First-principles data

formula & system & functional & remark & core-level Mo 3d5/2 binding energy (from the Fermi level, calibrated to one measured line) [eV] & core-level Mo 3d5/2 binding-energy shift (relative to the substrate's own line) [eV] \\
\hline
Mo(110), with half a layer of O in threefold hollows (2×1) & surface Mo atom (bonded to O and 10 Mo, and to Ru of the adsorbate; 1.1 Å below the adsorbate-free surface's top heavy atom; one of 2 alike) beside reacted (benzene)(1,3-cyclohexadiene)ruthenium (split into C6H8Ru (on Mo and O) and C6H6 (with no bond to the surface)), coverage 0.89 per nm² & RPBE ΔSCF on r2SCAN+rVV10 geometries & its lab check passed, but had no case like this; other products may be lower & 228.05 & 0.15 \\